| Crystal | Case | Functional | Remark | Result |
|---|---|---|---|---|
| splitting off of C from adsorbed CCC, leaving adsorbed C2, on Si-terminated tetragonal MoSi2(112) | - | harmonic transition-state theory on optB88-vdW//rev-vdW-DF2 | the same calculation in rev-vdW-DF2 missed its lab check on barriers; the surface itself rearranges | lg(k_fwd/s⁻¹) at 200 °C -5.5; lg(k_fwd/s⁻¹) at 300 °C -2.3; lg(k_fwd/s⁻¹) at 400 °C 0.0; log10(k_rev/s⁻¹) at 300 °C, per site at unit coverages 7.0 |
| reaction Ni(tmeda)* → Ni* + tmeda* on Si-terminated NiSi2(111) | tmeda: tetramethylethylenediamine | harmonic transition-state theory on optB88-vdW//rev-vdW-DF2 | the same calculation in rev-vdW-DF2 missed its lab check on barriers | lg(k_fwd/s⁻¹) at 200 °C 8.0; lg(k_fwd/s⁻¹) at 300 °C 8.9; lg(k_fwd/s⁻¹) at 400 °C 9.5; log10(k_rev/s⁻¹) at 300 °C, per site at unit coverages 10.2 |
| the reaction N2H4* → 2 NH2* on Mo(110) precovered with 3.6 Br per nm² | 1.12 nm² cell | harmonic transition-state theory on RPBE//rev-vdW-DF2 | - | lg(k_fwd/s⁻¹) at 200 °C 10.8; lg(k_fwd/s⁻¹) at 300 °C 11.3; lg(k_fwd/s⁻¹) at 400 °C 11.6; log10(k_rev/s⁻¹) at 300 °C, per site at unit coverages -11.1 |
| H-transfer step from adsorbed C2H5 to the Ru(10-15) surface, C2H5* → CH3CH* + H* | - | harmonic transition-state theory on RPBE//rev-vdW-DF2 | - | lg(k_fwd/s⁻¹) at 200 °C 9.8; lg(k_fwd/s⁻¹) at 300 °C 10.5; lg(k_fwd/s⁻¹) at 400 °C 11.0; log10(k_rev/s⁻¹) at 300 °C, per site at unit coverages 7.1 |
| elementary step CCHCHC* + O* → CCHCC* + OH* on W(110) | - | harmonic transition-state theory on rev-vdW-DF2 | this method missed its lab check on barriers | log10 of the forward rate constant in site⁻¹ s⁻¹ at 200 °C and unit coverages -10.2; log10 of the forward rate constant in site⁻¹ s⁻¹ at 300 °C and unit coverages -6.1; log10 of the forward rate constant in site⁻¹ s⁻¹ at 400 °C and unit coverages -3.2; log10(k_rev/s⁻¹) at 300 °C, per site at unit coverages 4.5 |
| reaction P2* → 2 P* on Al-terminated γ-TiAl(110) | - | harmonic transition-state theory on rev-vdW-DF2 | this method missed its lab check on barriers | lg(k_fwd/s⁻¹) at 200 °C 7.9; lg(k_fwd/s⁻¹) at 300 °C 8.8; lg(k_fwd/s⁻¹) at 400 °C 9.5; log10(k_rev/s⁻¹) at 300 °C, per site at unit coverages 9.4 |
| H-transfer step from adsorbed CH3O to the Cu(111) surface, CH3O* → HCHO* + H* | - | harmonic transition-state theory on optB88-vdW//rev-vdW-DF2 | the same calculation in rev-vdW-DF2 missed its lab check on barriers | lg(k_fwd/s⁻¹) at 200 °C 1.2; lg(k_fwd/s⁻¹) at 300 °C 3.3; lg(k_fwd/s⁻¹) at 400 °C 4.9; log10(k_rev/s⁻¹) at 300 °C, per site at unit coverages 11.0 |
| SiH2N(CH3)2(ads) → SiHN(CH3)2(ads) + H(ads) on C54-TiSi2(131) (Si/Ti termination, a < b < c) | - | harmonic transition-state theory on RPBE//rev-vdW-DF2 | - | lg(k_fwd/s⁻¹) at 200 °C 5.6; lg(k_fwd/s⁻¹) at 300 °C 7.1; lg(k_fwd/s⁻¹) at 400 °C 8.1; log10(k_rev/s⁻¹) at 300 °C, per site at unit coverages 6.7 |
| elementary step CHCHC* → CHC* + CH* on Rh(111) at an N precoverage of 4.0 nm⁻² | slab cell with a surface area of 1.01 nm² | harmonic transition-state theory on r2SCAN+rVV10//rev-vdW-DF2 | the same calculation in rev-vdW-DF2 missed its lab check on clean surfaces' barriers; the slab's lower magnetic state isn't used | lg(k_fwd/s⁻¹) at 200 °C 0.5; lg(k_fwd/s⁻¹) at 300 °C 2.8; lg(k_fwd/s⁻¹) at 400 °C 4.4; log10(k_rev/s⁻¹) at 300 °C, per site at unit coverages 3.5 |
| the reaction cyclo[CH(SiH)CHCHCHCH]* → (Cp)* + SiH* on Ni/Si-terminated NiSi(111) | - | harmonic transition-state theory on optB88-vdW//rev-vdW-DF2 | the same calculation in rev-vdW-DF2 missed its lab check on barriers | lg(k_fwd/s⁻¹) at 200 °C 9.5; lg(k_fwd/s⁻¹) at 300 °C 10.3; lg(k_fwd/s⁻¹) at 400 °C 10.9; log10(k_rev/s⁻¹) at 300 °C, per site at unit coverages 1.8 |
| Cl atom transfer from adsorbed MoCl3 to the Si-terminated Mo3Si(110) surface, leaving MoCl2* | - | harmonic transition-state theory on optB88-vdW//rev-vdW-DF2 | the same calculation in rev-vdW-DF2 missed its lab check on barriers; no saddle was found on the path | lg(k_fwd/s⁻¹) at 200 °C 11.2; lg(k_fwd/s⁻¹) at 300 °C 11.7; lg(k_fwd/s⁻¹) at 400 °C 12.0; log10(k_rev/s⁻¹) at 300 °C, per site at unit coverages 11.6 |
| HCl* dissociation into Cl* and H* on O-covered Ir(111) (5.8 O atoms nm⁻²) | slab cell with a surface area of 1.03 nm² | harmonic transition-state theory on r2SCAN+rVV10//rev-vdW-DF2 | the same calculation in rev-vdW-DF2 missed its lab check on clean surfaces' barriers; an adsorbed state may be short-lived | lg(k_fwd/s⁻¹) at 200 °C 11.1; lg(k_fwd/s⁻¹) at 300 °C 11.4; lg(k_fwd/s⁻¹) at 400 °C 11.5 |
| the reaction Ta(NH3)Cl3* → Ta(NH3)Cl2* + Cl* on N-terminated ε-TaN(10-11) | - | harmonic transition-state theory on rev-vdW-DF2 | this method missed its lab check on barriers | lg(k_fwd/s⁻¹) at 200 °C 9.8; lg(k_fwd/s⁻¹) at 300 °C 10.2; lg(k_fwd/s⁻¹) at 400 °C 10.5; log10(k_rev/s⁻¹) at 300 °C, per site at unit coverages 5.8 |
| CHCC* dissociation into CH* and C2* on Ni(111) | - | harmonic transition-state theory on optB88-vdW//rev-vdW-DF2 | the same calculation in rev-vdW-DF2 missed its lab check on barriers | lg(k_fwd/s⁻¹) at 200 °C 0.7; lg(k_fwd/s⁻¹) at 300 °C 2.9; lg(k_fwd/s⁻¹) at 400 °C 4.4; log10(k_rev/s⁻¹) at 300 °C, per site at unit coverages 4.8 |
| reaction Ti(cyclo[CCHCHCHCH])(N(CH3)2)3* → Ti(N(CH3)2)3* + cyclo[CCHCHCHCH]* on N/Ti-terminated TiN(100) | - | harmonic transition-state theory on RPBE//rev-vdW-DF2 | no saddle, and the path may rise further | lg(k_fwd/s⁻¹) at 200 °C 0.2; lg(k_fwd/s⁻¹) at 300 °C 2.3; lg(k_fwd/s⁻¹) at 400 °C 3.9; log10(k_rev/s⁻¹) at 300 °C, per site at unit coverages 8.2 |
| SiCl3N(CH3)2_ad → SiCl2N(CH3)2_ad + Cl_ad on IrSi (011) (Si-terminated, axes b < a < c) | - | harmonic transition-state theory on rev-vdW-DF2 | this method missed its lab check on barriers | lg(k_fwd/s⁻¹) at 200 °C 8.8; lg(k_fwd/s⁻¹) at 300 °C 9.4; lg(k_fwd/s⁻¹) at 400 °C 9.9; log10(k_rev/s⁻¹) at 300 °C, per site at unit coverages -7.1; log10 of the reaction probability per incident gas molecule at 300 °C -0.6 |
| surface step SiCl2OC(CH3)(CHC(CH3)(O))* → SiClOC(CH3)(CHC(CH3)(O))* + Cl* on the Si-terminated CoSi2(111) surface | - | harmonic transition-state theory on optB88-vdW//rev-vdW-DF2 | the same calculation in rev-vdW-DF2 missed its lab check on barriers | lg(k_fwd/s⁻¹) at 200 °C 11.8; lg(k_fwd/s⁻¹) at 300 °C 12.1; lg(k_fwd/s⁻¹) at 400 °C 12.2; log10(k_rev/s⁻¹) at 300 °C, per site at unit coverages 13.1 |
| Al(CH3)Cl* dissociation into AlCl* and CH3* on Co(0001) | - | harmonic transition-state theory on r2SCAN+rVV10//rev-vdW-DF2 | the same calculation in rev-vdW-DF2 missed its lab check on barriers; no saddle, as the path falls straight to the products | lg(k_fwd/s⁻¹) at 200 °C 9.0; lg(k_fwd/s⁻¹) at 300 °C 9.4; lg(k_fwd/s⁻¹) at 400 °C 9.7; log10(k_rev/s⁻¹) at 300 °C, per site at unit coverages 7.8 |
| reaction Al(CH3CH(CH2)CH3)(CH2CHCH2)* → Al(CH3CH(CH2)CH3)* + CH2CHCH2* on Al/Rh-terminated RhAl(110) | - | harmonic transition-state theory on r2SCAN+rVV10//rev-vdW-DF2 | the same calculation in rev-vdW-DF2 missed its lab check on barriers | lg(k_fwd/s⁻¹) at 200 °C 10.6; lg(k_fwd/s⁻¹) at 300 °C 10.8; lg(k_fwd/s⁻¹) at 400 °C 11.0; log10(k_rev/s⁻¹) at 300 °C, per site at unit coverages 6.9 |
| the reaction AlH2(dmap)* → AlH(dmap)* + H* on Al-terminated θ-CuAl2(001) | dmap: 1-dimethylamino-2-propoxide | harmonic transition-state theory on r2SCAN+rVV10//rev-vdW-DF2 | the same calculation in rev-vdW-DF2 missed its lab check on barriers | lg(k_fwd/s⁻¹) at 200 °C 6.5; lg(k_fwd/s⁻¹) at 300 °C 7.7; lg(k_fwd/s⁻¹) at 400 °C 8.6; log10(k_rev/s⁻¹) at 300 °C, per site at unit coverages 10.3; log10 of the reaction probability per incident gas molecule at 300 °C 0.0 |